Computed values

YHf2ZrN4 [R-3m], (01-15) surface | DFT-r2SCAN | specific surface energy 1.86 J m⁻²
Cd3ZnTe4 [Pmn21] | r2SCAN+rVV10 | magnetic moment 0.00 μB/atom